DFT (PBEsol) gives anatase-structured TiO₂ ((001) film clamped to the lattice of SrVO3, space group I41/amd, the ideal anatase cell's axes a ≤ b) (remark: the same calculation in r2SCAN+rVV10 missed its lab check; r2SCAN+rVV10 missed a lab check of how strain shifts anatase's soft mode) a soft-mode wavenumber along a of 197 cm⁻¹, a soft-mode frequency ωs in the b direction of 197 cm⁻¹, a soft-mode frequency along the c axis of 335 cm⁻¹, a soft-mode dielectric strength normalised to the sum over all polar phonons (E ∥ a) of 0.91, a proportion of the ionic dielectric response along b arising from the soft phonon of 0.91 and a fraction of the c-axis ionic permittivity due to the soft mode of 1.
DFT (PBEsol) predicts that rutile-structured TiO₂ with Ti-site co-substitution of 1 Ga and 1 Sb per 8-f.u. supercell (most stable configuration found, fully relaxed cell, orthorhombic Imm2, parent rutile axes with a ≤ b) (remark: the same calculation in r2SCAN+rVV10 missed its lab check; the cell is polar, so this may be a frozen ferroelectric's response; undoped rutile TiO2 comes out much too soft) has a soft-mode wavenumber along a of 36 cm⁻¹, a soft-mode frequency ωs in the b direction of 36 cm⁻¹, a soft-mode frequency along the c axis of 88 cm⁻¹, a soft-mode dielectric strength normalised to the sum over all polar phonons (E ∥ a) of 0.23, a proportion of the ionic dielectric response along b arising from the soft phonon of 0.23 and a fraction of the c-axis ionic permittivity due to the soft mode of 0.79.
r2SCAN+rVV10 predicts that a superlattice of alternating rutile TiO₂ and ZrO₂ layers in the (110) orientation (layers alternately 2 and 1 cation planes thick, unstressed P1̄ cell, parent rutile coordinate system with a ≤ b) (remark: this method missed its lab check; the rutile cell can't hold a distortion that may lower it; undoped rutile TiO2 comes out much too soft) has a soft-mode wavenumber along a of 152 cm⁻¹, a soft-mode frequency ωs in the b direction of 152 cm⁻¹, a soft-mode frequency along the c axis of 89 cm⁻¹, a soft-mode dielectric strength normalised to the sum over all polar phonons (E ∥ a) of 0.36, a proportion of the ionic dielectric response along b arising from the soft phonon of 0.47 and a fraction of the c-axis ionic permittivity due to the soft mode of 0.16.
DFT (PBEsol) predicts that anatase TiO2 with 1 La for Ti and 1 interstitial H in 16 formula units (lowest arrangement found, stress-free, space group Pm, the ideal anatase cell's axes a ≤ b) (remark: the same calculation in r2SCAN+rVV10 missed its lab check) has a soft-mode wavenumber along a of 252 cm⁻¹, a soft-mode frequency ωs in the b direction of 237 cm⁻¹, a soft-mode frequency along the c axis of 274 cm⁻¹, a soft-mode dielectric strength normalised to the sum over all polar phonons (E ∥ a) of 0.15, a proportion of the ionic dielectric response along b arising from the soft phonon of 0.38 and a fraction of the c-axis ionic permittivity due to the soft mode of 0.11.
DFT (PBEsol) gives perovskite BaTiO3 with 1 Ti vacancy and 2 O vacancies in 8 formula units (lowest arrangement found, stress-free, space group Cm, pseudocubic axes a ≤ b ≤ c) (remark: the same calculation in r2SCAN+rVV10 missed its lab check; the cell is polar, so this may be a frozen ferroelectric's response) a soft-mode wavenumber along a of 122 cm⁻¹, a soft-mode frequency ωs in the b direction of 122 cm⁻¹, a soft-mode frequency along the c axis of 146 cm⁻¹, a soft-mode dielectric strength normalised to the sum over all polar phonons (E ∥ a) of 0.27, a proportion of the ionic dielectric response along b arising from the soft phonon of 0.27 and a fraction of the c-axis ionic permittivity due to the soft mode of 0.11.
r2SCAN+rVV10 gives anatase-phase TiO₂ with 1 Y substituted for Ti and 1 Li inserted interstitially in a cell of 8 formula units (space group P1, fully optimized lattice, most stable atomic arrangement found, axes referred to ideal anatase with a ≤ b) (remark: this method missed its lab check; functionals give different space groups; the cell is polar, so this may be a frozen ferroelectric's response) a soft-mode wavenumber along a of 256 cm⁻¹, a soft-mode frequency ωs in the b direction of 106 cm⁻¹, a soft-mode frequency along the c axis of 282 cm⁻¹, a soft-mode dielectric strength normalised to the sum over all polar phonons (E ∥ a) of 0.26, a proportion of the ionic dielectric response along b arising from the soft phonon of 0.18 and a fraction of the c-axis ionic permittivity due to the soft mode of 0.14.
DFT-LDA gives RP-structured Ba₃Ti₂O₇ ((001) film at 0% biaxial strain, space group Fmm2, the ideal Ruddlesden-Popper cell's axes a ≤ b) (remark: the same calculation in r2SCAN+rVV10 missed its lab check; functionals disagree on how polar it is; the cell is polar, so this may be a frozen ferroelectric's response; r2SCAN+rVV10 missed a lab check of how strain shifts anatase's soft mode) a soft-mode wavenumber along a of 80 cm⁻¹, a soft-mode frequency ωs in the b direction of 80 cm⁻¹, a soft-mode frequency along the c axis of 187 cm⁻¹, a soft-mode dielectric strength normalised to the sum over all polar phonons (E ∥ a) of 0.58, a proportion of the ionic dielectric response along b arising from the soft phonon of 0.58 and a fraction of the c-axis ionic permittivity due to the soft mode of 0.31.
DFT-LDA gives rutile-phase TiO₂ containing 2 P in place of Ti and 2 N in place of O per 8 formula units (lowest-energy configuration found, relaxed to zero stress, space group C2, parent rutile axes with a ≤ b) (remark: the same calculation in r2SCAN+rVV10 missed its lab check; the rutile cell is partly reconstructed; the cell is polar, so this may be a frozen ferroelectric's response; undoped rutile TiO2 comes out much too soft) a soft-mode wavenumber along a of 128 cm⁻¹, a soft-mode frequency ωs in the b direction of 128 cm⁻¹, a soft-mode frequency along the c axis of 138 cm⁻¹, a soft-mode dielectric strength normalised to the sum over all polar phonons (E ∥ a) of 0.19, a proportion of the ionic dielectric response along b arising from the soft phonon of 0.19 and a fraction of the c-axis ionic permittivity due to the soft mode of 0.27.
r2SCAN+rVV10 gives perovskite SrTiO₃:La,Al (6 La_Sr + 6 Al_Ti per 8 f.u.) (one quasi-random cell, stress-free, space group Ama2, pseudocubic axes a ≤ b ≤ c) (remark: this method missed its lab check; omits the quantum motion that keeps real SrTiO3 non-polar) a soft-mode wavenumber along a of 167 cm⁻¹, a soft-mode frequency ωs in the b direction of 171 cm⁻¹, a soft-mode frequency along the c axis of 171 cm⁻¹, a soft-mode dielectric strength normalised to the sum over all polar phonons (E ∥ a) of 0.52, a proportion of the ionic dielectric response along b arising from the soft phonon of 0.27 and a fraction of the c-axis ionic permittivity due to the soft mode of 0.27.
DFT-LDA predicts that rutile TiO₂ with 2 Sc_Ti and 1 V_O per 8-f.u. cell ((101) film strained to lattice-match RuO₂, minimum-energy configuration among those sampled, P1 space group, ideal rutile coordinate system) (remark: the same calculation in r2SCAN+rVV10 missed its lab check; r2SCAN+rVV10 missed a lab check of how strain shifts anatase's soft mode; undoped rutile TiO2 comes out much too soft) has a soft-mode wavenumber along a of 222 cm⁻¹, a soft-mode frequency ωs in the b direction of 222 cm⁻¹, a soft-mode frequency along the c axis of 279 cm⁻¹, a soft-mode dielectric strength normalised to the sum over all polar phonons (E ∥ a) of 0.15, a proportion of the ionic dielectric response along b arising from the soft phonon of 0.19 and a fraction of the c-axis ionic permittivity due to the soft mode of 0.21.
DFT-LDA predicts that a perovskite (SrTiO₃)_4 cell with Y occupying 2 of the Sr positions and 1 more left vacant (min-energy config. found, stress = 0, SG Pm, axes apc ≤ bpc ≤ cpc) (remark: the same calculation in r2SCAN+rVV10 missed its lab check; the cell is polar, so this may be a frozen ferroelectric's response; omits the quantum motion that keeps real SrTiO3 non-polar) has a soft-mode wavenumber along a of 108 cm⁻¹, a soft-mode frequency ωs in the b direction of 272 cm⁻¹, a soft-mode frequency along the c axis of 140 cm⁻¹, a soft-mode dielectric strength normalised to the sum over all polar phonons (E ∥ a) of 0.13, a proportion of the ionic dielectric response along b arising from the soft phonon of 0.27 and a fraction of the c-axis ionic permittivity due to the soft mode of 0.28.
DFT-LDA predicts that perovskite LaInO3 (stress-free, space group Pnma, pseudocubic axes a ≤ b ≤ c) (remark: the same calculation in r2SCAN+rVV10 missed its lab check) has a soft-mode wavenumber along a of 108 cm⁻¹, a soft-mode frequency ωs in the b direction of 142 cm⁻¹, a soft-mode frequency along the c axis of 142 cm⁻¹, a soft-mode dielectric strength normalised to the sum over all polar phonons (E ∥ a) of 0.27, a proportion of the ionic dielectric response along b arising from the soft phonon of 0.20 and a fraction of the c-axis ionic permittivity due to the soft mode of 0.20.